DFT results

At the harmonic transition-state theory on r2SCAN+rVV10//rev-vdW-DF2 level, the surface reaction CH<sub>3</sub>C(O)<sub>2</sub>CHC(CH<sub>3</sub>)O(ads) → acac(ads) + O(ads) on Rh(111) (acac: acetylacetonate) (remark: the same calculation in rev-vdW-DF2 missed its lab check on barriers; the slab's lower magnetic state isn't used) shows a log10 of the forward rate constant in s⁻¹ (200 °C) of 11.4, a log10 of the forward rate constant in s⁻¹ (300 °C) of 11.5, a log10 of the forward rate constant in s⁻¹ (400 °C) of 11.6 and a log10 of the backward rate constant in s⁻¹ (300 °C, per site at unit coverages) of 2.9.
At the DD-PBE0 on HSE06 geometries level, a fluorine interstitial defect next to a phosphorus dopant on a silicon site (F<sub>i</sub>–P<sub>Si</sub>) in α-quartz silica (charge +1, spin 1/2, about C1 symmetry, nucleus: O with 2 Si at 1.68 to 1.88 Å, with the most spin) (remark: HSE06, which gave the structure, may spread the hole too far) shows an isotropic ¹⁷O hyperfine coupling a of -70.6 MHz, an axial ¹⁷O hyperfine coupling b (A∥ = a + 2b) of -128 MHz, a quadrupole coupling eQVzz/h of ¹⁷O of -13.2 MHz and a net spin on the atom (in its Voronoi cell) of 0.828 electrons.
According to HSE06 ΔSCF on r2SCAN+rVV10 geometries, a C atom (bonded to 2 H, C and Si) of intact adsorbed Si(nPr)Cl3 on hydroxylated monoclinic HfO2(-111), with 2.3 terminal OH and 2.3 bridging OH per nm² (coverage 0.76 per nm²) (remark: not checked against measurements; at best metastable, as a reacted form is lower) has a core-level C 1s binding-energy shift (relative to C bonded to 2 H, C and Si in gaseous Si(nPr)Cl3) of -1.26 eV.
According to rev-vdW-DF2, CH<sub>2</sub>C(O)CHNCH(ads) on Cu(111) (remark: this method missed its lab check) has a formation energy (against CH4(g), NH3(g), H2O(g) and H2(g)) of 6.82 eV.
According to optB86b-vdW, a parallel bilayer of trigonal prismatic MoS<sub>2</sub> with metal over metal and anion over anion (under 0.5 GPa of vertical compressive stress, atomic planes lettered upward, capitals mark anions) (remark: not checked against measurements; sensitive to the choice of valence shells) has an energy (enthalpy) relative to AbA BcB stacking of 84.98 meV per unit cell and an interlayer spacing between the facing atomic planes of 3.567 Å.
According to r²SCAN, an interstitial Al atom in amorphous hydrogenated silicon carbonitride, a-SiCN:H, containing 21 at.% H (q = 0 e, averaged over the simulation cells) (remark: the glass is a bond-switching model; the guest binds to a flaw of the glass in some cells) has a Bader charge of Al (at the start of migration) of 2.34 e, a net spin moment (at the start of migration) of 1 μB, a distance from Al to its nearest atom (at the start of migration) of 1.88 Å and a strain energy of the glass (at the start of migration) of 3.11 eV.
At the ωB97M-V//ωB97X-D3(BJ) level, the complex of SiHI<sub>2</sub>CH<sub>3</sub> with AlH(CH<sub>3</sub>)<sub>2</sub> formed when SiH<sub>2</sub>I<sub>2</sub> and Al(CH<sub>3</sub>)<sub>3</sub> exchange ligands in the gas phase (singlet state) (remark: not checked against measurements) shows an enthalpy at 298 K relative to the separated reactants of -46.2 kJ/mol.
According to RPBE on r2SCAN+rVV10 geometries, lone Rh adatom on a suspended h-BN sheet, one layer thick, with a tetravacancy of one N and its three neighbours, its 6 edge atoms replaced by O (remark: the same calculation in r2SCAN+rVV10 missed its lab check) has a binding energy (at its deepest site, against the free atom, positive if bound) of 0.43 eV, an energy relative to the free atom (at the transition state for passing through) of 0.21 eV, an energy relative to an adatom on the pristine sheet (at its deepest site) of 0.17 eV and an energy relative to an adatom on the pristine sheet (at the transition state for passing through) of 0.80 eV.
At the r2SCAN+rVV10 with HSE06 band edges level, a calcium dopant on a tungsten site (CaW) in 2H-tungsten disulfide in No. 194 shows a highest stable charge of 0.00 e and a lowest stable charge of -2 e.
According to r2SCAN-D4//ωB97X-D3(BJ), the gas-phase dissociation Nb(O)Me2 → NbMe2 + O (remark: not checked against measurements) has a bond dissociation energy at 0 K of 7.84 eV.
According to r²SCAN, polar orthorhombic Hf<sub>0.5</sub>Zr<sub>0.5</sub>O<sub>2</sub> (space group 29) with cation-site Gd at 6.25% and compensating O vacancies on 1.56% of the O sublattice ((111)-oriented film at -1% epitaxial strain, biaxial, one Hf<sub>15</sub>Zr<sub>15</sub>Gd<sub>2</sub>O<sub>63</sub> special quasirandom structure, uniform switching through the t-phase) (remark: the same calculation in r2SCAN+rVV10 missed its lab check; the tetragonal structure is distorted; real films switch at far lower fields) has an intrinsic coercive field from the path's steepest slope (forward) of 10.6 MV/cm and an intrinsic coercive field from the path's steepest slope (backward) of 8.0 MV/cm.
According to B3LYP-D4/C-PCM with 12 explicit outer waters, the [Fe(C<sub>5</sub>H<sub>5</sub>N)(H<sub>2</sub>O)<sub>5</sub>]³⁺ complex in water (octahedral, sextet, ligand bound by 1 ring N; ligand, in any protonation state: pyridine) has a mean bond length from Fe to the ligand's ring N of 2.135 Å, a mean bond length from Fe to water of 2.043 Å, a number of hydrogen bonds donated to the outer waters of 10 and a number of hydrogen bonds accepted from the outer waters of 1.
According to ωB97M-V//r2SCAN+rVV10, the reaction O-[C4H12NSi]* + Hf(NMe2)4 → O-Hf(NMe2)3* + [C4H12NSi]NMe2* (Hf(NMe2)4 = tetrakis(dimethylamido)hafnium) at a full inhibitor layer of bis(dimethylamino)dimethylsilane (bound by SiMe2(NMe2)2 + H* → SiC4H12N* + C2H7N; 2.3 per nm²), less one molecule per cell, on hydroxylated ZrO<sub>2</sub>(-111) in the monoclinic phase, with 4.5 bridging OH/nm² (1.33 nm² periodic slab model) (remark: not checked against measurements) has a reaction energy (from the separated reactants to the adsorbed products) of 0.21 eV.
At the r2SCAN + Boltzmann transport with a constant relaxation time level, B2 ScIr in No. 221 (structure optimized with r2SCAN) (remark: this method missed its lab check on Hall coefficients for a constant mean free path) shows an ordinary weak-field Hall coefficient at 295 K (negative if electron-like) of 7.53 ×10⁻¹⁰ m³/C.
At the ωB97M-V/SMD//B3LYP-D4 level, the Si-N bond-breaking step for H-rich SiN_x:H or polysilazane (cluster model SiH(NH<sub>2</sub>)<sub>2</sub>-NHSiH<sub>3</sub>) reacting with the HF/H<sub>3</sub>O⁺ pair in water (extra explicit H2O: 3, etchant: 1 mol/L, preassociated, mechanism: associative) (remark: this method missed its lab check) shows a Gibbs energy of the third intermediate relative to the separated reactants (adduct, 25 °C) of -140.5 kJ/mol, a Gibbs energy of the fourth transition state relative to the separated reactants (Si-N breaks, 25 °C) of -122.6 kJ/mol and a Gibbs energy of the product complex relative to the separated reactants (25 °C) of -144.8 kJ/mol.
According to ωB97M-V/SMD//B3LYP-D4 with no outer waters, CHN<sub>4</sub>(1−) (solvent: water) (singlet; ligand, in any protonation state: tetrazolate) has an intrinsic atomic orbital charge on the most negative donor atom of -0.40 e.